| formula | case | theory | density of states N(E) averaged over approximately EF ± 0.2 eV [states/eV per atom] |
|---|---|---|---|
| CaLaS2 | (110) film, about 12 Å thick ({100} on the underlying cubic axes) | MS0 | 0.325 |